## sapphire (Al2O3), Mg–H complex (Mg_Al–H_i), charge -1, spin 1/2, about C3 symmetry, nucleus: Al with 6 O at 1.86 to 1.98 Å, 2.77 Å from the atom with the most spin, mean of 3 alike
PBEsol on HSE06 geometries results
remark: this charge is never the stable one
²⁷Al quadrupolar coupling constant: -3.73 MHz
atomic spin population (Voronoi partitioning): 0.000 electrons

## wurtzite ZnO with 16.7% Mg on the cation sublattice, (0001) film at +2% biaxial strain, one quasi-random Zn40Mg8O48 cell, single domain
r2SCAN+rVV10 results
remark: not checked against measurements
stiffness coefficient C11: 203 GPa
stiffness coefficient C12: 120 GPa
stiffness coefficient C13: 108 GPa
stiffness coefficient C33: 165 GPa
stiffness coefficient C44: 45 GPa

## Si, substitutional Mn dopant, neutral, 3 unpaired electrons
r2SCAN results
remark: rough, as its electronic state depends on the k-points; sensitive to a small gap between the defect's levels
on-site IFC of Mn (softest axis): 8.0 eV/Å²
middle eigenvalue of the on-site force-constant matrix of Mn: 8.1 eV/Å²
largest eigenvalue of the on-site force-constant matrix of Mn: 11.5 eV/Å²

## SiCl4 on clean β-Si3N4(0001), coverage 0.67 per nm², intact
RPA+rSE@PBEsol//r2SCAN+rVV10 results
remark: not checked against measurements; the surface is metastable, as it has a lower form; at best metastable, as a reacted form is lower in r2SCAN+rVV10
electronic adsorption energy ΔE_ads, exothermic negative: -2.72 eV

## aqueous cleavage of the Hf-O bond of Hf(OH)3-OTi(OH)3 (a cluster model of doped or mixed HfO2) by H3PO4, 3 further explicit waters, etchant at 1 mol/L, a path on which the metal first binds the new group
LC-ωPBE-D3(BJ)/SMD//B3LYP-D4 results
remark: this method missed its lab check; the change with temperature is unreliable; the metal has fewer neighbors than in many solids, so may react far more easily than its film; the metal may hold too few waters; ωB97M-V's barriers on metals are below measured ones; forms with a further bridge, which can be much lower, were left out
base-10 logarithm of the per-bond Eyring rate in s⁻¹ at 80 °C and an etchant concentration of 1 mol L⁻¹: 0.7
base-10 logarithm of the per-bond Eyring rate in s⁻¹ at 160 °C and an etchant concentration of 1 mol L⁻¹: 2.7

## gaseous Ta(NEtMe)2⁺, triplet, rearranged, cation of: bis(ethylmethylamido)tantalum
ωB97X-D3(BJ) results
remark: a ground state's spin is unsure
shortest d(Ta–N): 1.931 Å

## amorphous InGaZnO4 (cooled at 270 K/ps), O atom (bonded to 1 In and 2 Ga; 3.90 Å from the defect) at interstitial H (charge +1; as a hydroxyl; nearest metals Ga at 2.5 Å, Zn at 2.5 Å, Ga at 2.7 Å, Ga at 3.4 Å and In at 3.4 Å)
LAK on r2SCAN geometries results
remark: such values missed their lab check; a learned potential made the glass; the sign means little, as η is near 1
¹⁷O quadrupole coupling C_Q (eQV_zz/h): 4.32 MHz

## IrNb (No. 51)
PBEsol results
remark: not checked against measurements; the lattice has imaginary phonons at 295 K in one or more functionals
ballistic-limit conductance per cross-sectional area, current crossing the (001) plane: 0.850 ×10¹⁵ S/m²
ballistic-limit conductance per cross-sectional area, current crossing the (100) plane: 0.716 ×10¹⁵ S/m²
ballistic-limit conductance per cross-sectional area, current crossing the (010) plane: 0.979 ×10¹⁵ S/m²
ballistic-limit conductance per cross-sectional area, current crossing the (110) plane: 0.985 ×10¹⁵ S/m²
ballistic-limit conductance per cross-sectional area, current crossing the (101) plane: 0.858 ×10¹⁵ S/m²
ballistic-limit conductance per cross-sectional area, current crossing the (011) plane: 1.02 ×10¹⁵ S/m²